DFT results

Compound & Space group & Theory & Result \\
\hline
BCsNaP$_{2}$Rb & No. 12 & r²SCAN+rVV10 shifted to the HSE06 gap & calculated onset energy in excess of the band gap E$_{g}$ 0.29 eV; direct-transition absorption onset at α = 10 × 10⁴ cm⁻¹ 2.89 eV; optical absorption coefficient for vertical transitions at a wavelength of 589 nm 0.00 per μm; ideal solar cell efficiency η (thickness L = 0.5 μm, direct absorption) 7.6 % \\
EuAtCl & Pnma & r²SCAN+rVV10 & ΔE$_{hull}$ 0.0 meV atom⁻¹; D$_{calc}$ 7.06 g/cm3; E$_{form}$ (SOC) -2.145 eV atom⁻¹ \\